Calculations on the V<sub>Hf</sub>–H<sub>i</sub> complex in o-HfO<sub>2</sub> (#29) with HSE06 (remark: v_Hf–H_i(-5) may not be converged; v_Hf(-4) may not be converged; v_Hf can rearrange into a lower defect) yield an E<sub>b</sub> (E<sub>F</sub> at the CBM, energy cost of separating the pair) of 0.16 eV.
With PBE0, we obtain for the Si<sub>Al</sub>–H<sub>i</sub> complex in theta-Al<sub>2</sub>O<sub>3</sub> an E<sub>b</sub> (Si<sub>Al</sub><sup>+</sup> + H<sub>i</sub><sup>+</sup> ⇌ (Si<sub>Al</sub>–H<sub>i</sub>)<sup>2+</sup>, energy cost of separating the pair) of -0.44 eV and an E<sub>b</sub> (Si<sub>Al</sub><sup>+</sup> + H<sub>i</sub><sup>-</sup> ⇌ (Si<sub>Al</sub>–H<sub>i</sub>)<sup>0</sup>, energy cost of separating the pair) of 1.04 eV.
With HSE06, we obtain for Ca on Zr's site next to Hf on Zr's site in monoclinic ZrO2 (P21/c) an E<sub>b</sub> (E<sub>F</sub> at midgap, energy cost of separating the pair) of 0.02 eV and an E<sub>b</sub> (E<sub>F</sub> at the CBM, energy cost of separating the pair) of 0.02 eV.
With HSE06, we obtain for the Al<sub>Hf</sub>–H<sub>i</sub> complex in ordered Hf<sub>0.5</sub>Zr<sub>0.5</sub>O<sub>2</sub> (#7) (ordered alloy structure) (remark: the host may rearrange around Al_Hf(+1)) an E<sub>b</sub> (Fermi level at the host's own trapped hole's level, energy cost of separating the pair) of 0.11 eV.